| compound | space group | system | functional | remark | result |
|---|---|---|---|---|---|
| trigonal Sn₃N₄ | P31c | - | r²SCAN | doubtful: it includes the strain energy of another functional's geometry | formation energy per atom 0.16 eV/atom |
| trigonal C₅Si | P3m1 | (0001)-plane biaxial strain: -0.75% | GGA-PBEsol | - | lattice strain Δd/d0 of the (0001) planes 0.152 % |